DFT results

crystal, space group, system, theory, result
ZnIn2SnP4, I-42m, (103) surface, DFT (r2SCAN), specific surface energy 0.8 J/m^2
Rb2GeO3, No. 36, -, hybrid DFT (HSE06), calculated min. direct gap 4.73 eV
ZrTiGe, P4/nmm, -, DFT (r2SCAN), mass density 6.43 g cm⁻³; ΔE vs. competing phases -46 meV atom⁻¹; cohesive energy per atom 5.58 eV/atom; density of states at the Fermi energy 0.45 per eV per atom
MgAl2GeAs4 (1 0 3) surface, No. 121, -, DFT (r2SCAN), specific surface energy 0.8 J/m^2
CsCuMo3O10, P21/m, -, hybrid DFT (HSE06), calculated band gap 2.1 eV
Co16Si15P, No. 146, -, DFT (r2SCAN), magnetic moment per atom 0.0 μB/atom
Bi8InSe12, No. 164, -, r²SCAN+rVV10, atomic volume 30 A^3/atom
MgIr2Be2 (1 1 0) surface, No. 127, -, DFT (r2SCAN), specific surface energy 2.0 J/m^2
TiFeSi, No. 189, -, r²SCAN+rVV10, bulk modulus B 163 GPa
SrNd2O4, No. 63, -, DFT (PBEsol), atomic volume 16 A^3/atom
zinc tungsten oxide (2 1 1) surface, No. 215, -, DFT (r2SCAN), specific surface energy 0.7 J/m^2
CoPdN, No. 123, -, DFT (r2SCAN), G 60 GPa; elastic modulus 165 GPa
NaWO3, No. 127, -, DFT (r2SCAN), formation energy -2.3 eV/atom
PbLaRhTiO6, No. 146, Al(Ti) defect, "r²SCAN, against HSE06's band edges", acceptor ionisation energy (E_A − E_V) 0.27 eV; deepest defect level measured from the nearest band edge 0.27 eV
VMnCo2 (1 1 1) surface, No. 225, -, DFT (r2SCAN), specific surface energy 3.0 J/m^2
Sc2ZrTi2N5, R-3m, -, DFT (r2SCAN), formation energy -2.0 eV/atom
Ca8La8CuFe8Ta7O48, No. 1, -, r²SCAN+U, magnetic moment per atom 0.1 μB/atom
YAgSe, Pnma, -, r²SCAN+rVV10, atomic volume 24 A^3/atom
MgNbOsIr (3 3 1) surface, No. 216, -, DFT (r2SCAN), specific surface energy 2.9 J/m^2
RbLaZr7O16, No. 146, -, DFT (r2SCAN), formation energy -3.6 eV/atom
MgAl28O42, No. 146, -, DFT (r2SCAN), formation energy -3.2 eV/atom
La6VO12, No. 148, -, DFT (r2SCAN), magnetic moment per atom 0.1 μB/atom
BaLaPd4Ge2Si2 (1 1 2) surface, No. 123, -, DFT (r2SCAN), electron work function 3.6 eV
Zr4Sb2O, No. 139, -, DFT (r2SCAN), bulk modulus B 129 GPa